DFT results

La-Ag-Zn compound La4Ag3Zn (No. 123), pressurized to 4 GPa
functional: optB88-vdW
density of states within about 0.2 eV of the Fermi level: 1.047 states/eV per atom

Rh-Pd-Ag compound RhPdAg4 (No. 47)
functional: AM05
density of states within about 0.2 eV of the Fermi level: 0.559 states/eV per atom
spin polarisation near the Fermi level: -26.10 %
largest spin moment on one atom: 0.553 μB

W-Ru-Zn compound WRu2Zn (No. 225), pressurized to 2.5 GPa
functional: LAK
density of states within about 0.2 eV of the Fermi level: 0.100 states/eV per atom

LaCu2Zn2 (I4/mmm), +3% biaxial strain in the (110) plane, other dimensions held
functional: BEEF-vdW
density of states within about 0.2 eV of the Fermi level: 0.700 states/eV per atom
energy relative to the unstrained cell: 14.12 meV/atom
mean in-plane stress, positive in tension: 3.696 GPa

V-Au compound V2Au (No. 12), -2.4% [001] uniaxial strain
functional: r2SCAN+SOC
density of states within about 0.2 eV of the Fermi level: 0.959 states/eV per atom
energy relative to the unstrained cell: 2.893 meV/atom
uniaxial stress, positive in tension: -2.579 GPa

Ta-Au compound TaAu2 (No. 139)
functional: HISS
density of states within about 0.2 eV of the Fermi level: 0.459 states/eV per atom
mean Fermi velocity: 5.397 10⁵ m/s

Pd3In (Pm-3m)
functional: HSE06
density of states within about 0.2 eV of the Fermi level: 0.449 states/eV per atom

tantalum titanium molybdenum phosphide (TaTiMoP3) (No. 146)
functional: TM
density of states within about 0.2 eV of the Fermi level: 0.153 states/eV per atom